Computed values

We ran HISS on an O vacancy with added H near the interface of HfO2/SiO2 on Si(001) (model 2) (2.6 Å into the amorphous SiO2 from interface 1, the upper (001) face of Si against SiO2) (remark: one site in one model; the same calculation in HSE06 missed its lab check) and found that its transition level above valence band of Si (+1/0) is 0.54 eV and its transition level above valence band of Si (0/-1) is 1.25 eV. We ran r2SCAN on a regular Si-Si bond with added N near the interface of Si4O5N2 on Si(001) (0.1 Å into the amorphous Si4O5N2 from interface 2) (remark: one site in one model; the defect moves or rebonds away from this site; the same calculation in HSE06 missed its lab check) and found that its transition level above valence band of Si (0/-1) is 0.43 eV.